First-principles data

We ran HSE06 on BeSeTeZn [Pmc21] (remark: doubtful: it includes the strain energy of another functional's geometry) and found that its ΔH_mix relative to BeZnTe2 (Pmc21) and BeZnSe2 (Pmc21) is 43.56 meV/atom.